Simulation summary

Task: estimate the r2SCAN+rVV10 result for Hf₀.₅Zr₀.₅O₂ in the antipolar Pbca structure with a cation-site Ce doping level of 6.25% (clamped to the polar phase's (111) plane at 0% biaxial strain, in its own lowest orientation, one quasi-random Hf15Zr15Ce2O64 cell).
Answer: mean Bader charge of Ce 2.41 e, mean Bader charge of Hf 2.73 e, mean Bader charge of Zr 2.69 e and mean Bader charge of O -1.35 e

Q: What does r2SCAN+rVV10 give for the polar Pca2₁ phase of HfO₂ with 6.25 cat.% Ce ((111) film at +3% biaxial strain, one quasi-random Hf30Ce2O64 cell)?
A: The mean Bader charge of Ce is 2.42 e, the mean Bader charge of Hf is 2.74 e and the mean Bader charge of O is -1.36 e.

Task: estimate the r2SCAN+rVV10 result for the polar Pca2₁ phase of Hf₀.₂₅Zr₀.₇₅O₂ with 3.12 cat.% Ce (stress-free, one quasi-random Zr24Hf7CeO64 cell).
Answer: mean Bader charge of Ce 2.41 e, mean Bader charge of Zr 2.69 e, mean Bader charge of Hf 2.73 e and mean Bader charge of O -1.35 e

Q: What does r2SCAN+rVV10 give for antipolar orthorhombic (Pbca) HfO2 with Ce on 12.5% of the cation sites, with the dopants clustered on neighbouring sites (stress-free, Hf28Ce4O64 cell)?
A: The mean Bader charge of Ce is 2.42 e, the mean Bader charge of Hf is 2.73 e and the mean Bader charge of O is -1.34 e.

Q: What does r2SCAN+rVV10 give for the polar Pca2₁ phase of ZrO₂ with 6.25 cat.% Ce ((111) film at 0% biaxial strain, one quasi-random Zr30Ce2O64 cell)?
A: The mean Bader charge of Ce is 2.41 e, the mean Bader charge of Zr is 2.69 e and the mean Bader charge of O is -1.34 e.

Q: What does r2SCAN+rVV10 give for antipolar orthorhombic (Pbca) HfO2 with Ce on 12.5% of the cation sites (stress-free, one quasi-random Hf28Ce4O64 cell)?
A: The mean Bader charge of Ce is 2.41 e, the mean Bader charge of Hf is 2.73 e and the mean Bader charge of O is -1.34 e.

Task: estimate the r2SCAN+rVV10 result for non-polar orthorhombic (Pbcn) Hf0.5Zr0.5O2 with Ce on 3.12% of the cation sites (stress-free, one quasi-random Zr16Hf15CeO64 cell).
Answer: mean Bader charge of Ce 2.43 e, mean Bader charge of Hf 2.74 e, mean Bader charge of Zr 2.70 e and mean Bader charge of O -1.35 e

Task: estimate the r2SCAN+rVV10 result for m-phase ZrO₂ (space group P21/c) with 12.5% Ce on the cation sublattice in a clustered, adjacent-site configuration (stress-free, Zr28Ce4O64 cell).
Answer: mean Bader charge of Ce 2.41 e, mean Bader charge of Zr 2.68 e and mean Bader charge of O -1.32 e

Task: estimate the r2SCAN+rVV10 result for ZrO₂ in the antipolar Pbca structure with a cation-site Ce doping level of 6.25% (stress-free, one quasi-random Zr30Ce2O64 cell).
Answer: mean Bader charge of Ce 2.41 e, mean Bader charge of Zr 2.69 e and mean Bader charge of O -1.34 e